Computed values

[DFT-LDA] Sr2Ir2GaSi (P4mm), neutral Ir vacancy, 24-atom cell, from the pure elements: energy of formation = 1.95 eV
[SOGGA] ordered In0.5Ga0.375Al0.125As (Pm), neutral Vac_Ga (site 1 of 3), 32-atom supercell, referenced to the pure elements (remark: doubtful: it includes the strain energy of another functional's geometry): energy of formation = 3.17 eV